According to r2SCAN ΔSCF on HSE06 geometries, an O atom (bonded to 3 Hf at 2.03 to 2.27 Å; 4.6 Å from the defect's centre; 3.3 Å into the amorphous HfO2 from the interface) at an O vacancy with added H (charge +1; 1.7 Å into the amorphous HfO2 from the interface) in a stack of HfO2 on Si(001) (remark: atoms' shifts narrowly missed their lab check; one small model of the interface; atoms move off their sites; the passivant doesn't stay bonded at the defect) has an O 1s chemical shift from the average binding energy in the bulk-like region of the amorphous HfO₂ in the absence of the defect of -0.37 eV. At the rev-vdW-DF2 level, the reaction CuCl* + Al* → AlCl* + Cu* on Al/Cu-terminated η2-CuAl(001) (axes b < c < a) (remark: this method puts whole depositions too far uphill) shows a ΔE of reaction with adsorbates at infinite separation of 0.32 eV. According to HSE06 at r2SCAN's lattice, B on Al's site next to a vacancy of N in wurtzite AlN [P63mc] (charge 0, Cs symmetry, atom: the defect's B, with 3 N as neighbours) has an Einstein frequency along the stiffest axis (all other atoms fixed) of 664 cm^-1. At the RPBE//rev-vdW-DF2 level, Rh(CH₂CHCH₂)(CO)* → Rh(CO)* + CH₂CHCH₂* on Rh(100) (remark: this method puts whole depositions too far uphill) shows a ΔE of reaction with adsorbates at infinite separation of 0.01 eV. At the hybrid DFT (HSE06) level, a pair made of a Na-on-Zn substitution and an Ag-on-Zn substitution (Na_Zn–Ag_Zn) in wurtzite zinc oxide (charge 0, spin 1, about Cs symmetry, nucleus: O with 3 Zn at 1.96 to 1.97 Å and 1 Ag at 2.13 Å, 2.13 Å from the atom with the most spin) shows a PAW-sphere p spin population of the atom of 0.071 electrons. At the ωB97X-D3(BJ) level, gaseous W(CO)4(NCMe) (name: (acetonitrile)tetracarbonyltungsten) shows a smallest C–W–N bond angle of 83 deg. At the optB88-vdW//rev-vdW-DF2 level, the reaction Mo(CH2CHCH2)Cp(CO)2* → Mo(CH2CHCH2)Cp(CO)* + CO* on Mo(321) precovered with 1.8 (Cp) per nm² (A = 1.67 nm²) (remark: the same calculation in rev-vdW-DF2 missed its lab check on clean surfaces' barriers; the clean surface was searched harder than the layer) shows an ETS(covered) − ETS(clean), both relative to the gas phase of 0.38 eV. At the HSE06-D3(BJ)//r2SCAN+rVV10 level, the reaction Zr(PEt3)* + 4 F* → Zr vacancy + ZrF4(PEt3)(g) at a top Zr atom (originally bonded to 6 F; already out on the surface, 6.4 Å from its lattice site) on fluorinated monoclinic ZrO2(-111), with 18.0 F per nm² (in a rebuilt form of the surface, 1.33 nm² cell) (remark: not checked against measurements; a state may be metastable; the surface has many rebuilt forms, and lower ones may exist; the surface is metastable, as it has a lower form) shows a desorption energy (E_des) of the etch product of 3.50 eV. At the DFT (r2SCAN) level, a pair made of a Si antisite on the C site and a Mg-on-Si substitution (Si_C–Mg_Si) in 4H-silicon carbide [#186] (on the hexagonal site of Si and the quasi-cubic site of C, magnetic moment 1 μB at charge +1 and 0 μB at charge 0, metastable configuration at charge 0) (remark: it has rearranged away from the named sites; one charge is never the lowest (negative U); such values missed their lab check) shows a reorganization energy in charge state +1, from the optimized geometry of charge state 0 of 0.38 eV, a Huang–Rhys factor for lattice relaxation after the charge-state change 0 → +1, evaluated in charge state +1 of 15, an effective phonon frequency ħΩ for charge state +1 in the +1/0 configuration coordinate diagram of 20 meV, a reorganization energy in charge state 0, from the optimized geometry of charge state +1 of 0.62 eV, a Huang–Rhys factor for lattice relaxation after the charge-state change +1 → 0, evaluated in charge state 0 of 25 and an effective phonon frequency ħΩ for charge state 0 in the +1/0 configuration coordinate diagram of 22 meV. At the DFT-PBEsol level, ruthenium at the Σ9 (114)[11̄0] symmetric tilt grain boundary in fcc iridium (one impurity atom per 1.25 nm²) (remark: the same calculation in r2SCAN missed its lab check) shows a solute segregation energy to the lowest-energy site from a substitutional site in bulk Ir (negative if bound) of 0.00 eV. According to HSE06 ΔSCF on r2SCAN+rVV10 geometries, a C atom (in a molecule with no bond to the surface; bonded to 4 C; C-C 1.51 to 1.54 Å) of intact adsorbed 2,2,6,6-tetramethyl-3,5-heptanedione (enol) on hydroxylated α-Al2O3(0001), with 15.3 bridging OH per nm² (coverage 0.73 per nm²) (remark: not checked against measurements) has a core-level C 1s binding-energy shift (relative to C bonded to 4 C in gaseous Hthd, 1.51, 1.53, 1.54 and 1.54 Å from its heavy neighbours) of -0.29 eV. According to BEEF-vdW on rev-vdW-DF2 geometries, an ordered monolayer of the carboxylic acid C13H10O2 (R-COOH → RCOO* + ½ H2, R = biphenyl-4-yl) on clean Al(111) (coverage 4.15 molecules nm⁻², 2 per surface cell) (remark: not checked against measurements; a thicker slab binds a little more weakly) has a per-molecule reaction energy ΔEr (from the uncoated surface and gaseous reactant, ΔEr < 0 favorable) of -2.19 eV. According to HSE06 ΔSCF on r2SCAN geometries, a pair made of interstitial Cu and an Al-on-Hf substitution (Cuᵢ–Al_Hf) in monoclinic hafnium oxide [#14] (charge +2, atom: Al with 6 O at 1.84 to 2.19 Å and 1 Cu at 2.52 Å, part of the defect) (remark: such values missed their lab check, which had only other elements) has an Al 2p core-level binding energy shift relative to substitutional Al on the Hf site in charge state -1 of 0.67 eV. According to RPBE, diffusion of C along the Cu(111)–TaN(0001) coincidence boundary, with Ta-terminated WC-type TaN (near-coincidence 4:3 cell, rotated through 30°, TaN layer under -0.6% and -0.6% in-plane strain) (remark: the same calculation in r2SCAN missed its lab check; an idealized interface; some host atoms leave their sites in the lowest form) has a C interstitial migration barrier along [1̄01] of 0.36 eV and a C interstitial migration barrier along [12̄1] of 0.36 eV. According to HSE06-D3(BJ)//r2SCAN+rVV10, the reaction Al(SCH3)3* → Al vacancy + Al(SCH3)3(g) at a top Al atom (originally bonded to 6 F) on α-AlF3(01-12) at its sixfold site (1.92 nm² cell) (remark: not checked against measurements; a state may be metastable) has a desorption energy (E_des) of the etch product of 4.40 eV. According to HISS, interstitial H near the interface of Hf0.5Zr0.5O2/SiO2 on Si(001) (2.1 Å into the amorphous SiO2 from interface 2, the first interface of SiO2 with Hf0.5Zr0.5O2, bonded to 1 O at charge +1, bonded to 1 Hf at charge -1, Fermi level at the VBM of Si, against H2 molecules) (remark: one site in one model; not converged with the cell's size; not checked against measurements) has a formation energy of the defect with charge q = +1 of -0.03 eV.